| Crystal | Space group | Functional | Na-site bond length averaged over the 9 nearest neighbours [Å] |
|---|---|---|---|
| Na$_2$Se$_5$ | C2/m | DFT-HSE06 | 3.288 |